First-principles data

SnMgNa2 [P63/mmc], [0001] axis strained by +2%, remaining dimensions unchanged by MACE-MPA-0+D3(BJ) (machine-learned potential) (remark: without LO-TO splitting) -> highest Γ-point phonon frequency 232 cm-1
BaTe2 [I4/mcm], +2% biaxial strain in the (001) plane by DFT (r2SCAN) (remark: without LO-TO splitting) -> highest Γ-point phonon frequency 176 cm-1
TaSiC2 [P3m1] by PET-OMAD-S (machine-learned potential) (remark: without LO-TO splitting) -> highest Γ-point phonon frequency 828 cm-1
AlInAsP [R3m] by SevenNet-l3i5 (machine-learned potential) (remark: without LO-TO splitting) -> highest Γ-point phonon frequency 358 cm-1
CSi3 [P3m1] by CHGNet 0.3.0 (machine-learned potential) (remark: without LO-TO splitting) -> highest Γ-point phonon frequency 679 cm-1
SrCaTi2O6 [I-42m], -3.6% biaxial strain in the (001) plane by DFT (r2SCAN) (remark: without LO-TO splitting) -> highest Γ-point phonon frequency 874 cm-1
B2 nickel monoaluminide [Pm-3m], [001] axis strained by +3.6%, remaining dimensions unchanged by DFT (PBEsol) (remark: without LO-TO splitting) -> highest Γ-point phonon frequency 284 cm-1
Ni2Pd2SiGe3 [Pm] by SevenNet-l3i5 (machine-learned potential) (remark: without LO-TO splitting) -> highest Γ-point phonon frequency 349 cm-1
TiZrBa2O6 [Fm-3m], biaxial ε_∥ = +1%, (001) plane by rigid-ion Morse (force field) (remark: without LO-TO splitting) -> highest Γ-point phonon frequency 843 cm-1
BiInF4 [Cmmm] by SevenNet-l3i5 (machine-learned potential) (remark: without LO-TO splitting) -> highest Γ-point phonon frequency 420 cm-1
CsCl-type TiBe by revTPSS (remark: without LO-TO splitting) -> highest Γ-point phonon frequency 498 cm-1
magnesium phosphide [Pn-3m], biaxial ε_∥ = -1.5%, (111) plane by SevenNet-0 (machine-learned potential) (remark: without LO-TO splitting) -> highest Γ-point phonon frequency 329 cm-1
AgYTe2 [P-421m], [110] axis strained by +2%, remaining dimensions unchanged by DFT (PBEsol) (remark: without LO-TO splitting) -> highest Γ-point phonon frequency 177 cm-1
B5As2Sb3 [R3m] by PET-OMat-S (machine-learned potential) (remark: without LO-TO splitting) -> highest Γ-point phonon frequency 669 cm-1
SnCuO2 [P4mm] by PBE+D3(BJ) (remark: without LO-TO splitting) -> highest Γ-point phonon frequency 530 cm-1
Cr2AgK3O8 [P-3m1] by PET-OMat-S+D3(BJ) (machine-learned potential) (remark: without LO-TO splitting) -> highest Γ-point phonon frequency 953 cm-1